Calculated properties

Task: estimate the SCAN+rVV10 result for tetragonal V4MoC4 in #87.
Answer: formation energy from the elements -0.54 eV/atom

Q: What does SevenNet-l3i5 (machine-learned potential) give for cubic NiAlGe in #216?
A: The softest optical mode frequency at q = 0 (negative if unstable) is 195.3 cm-1.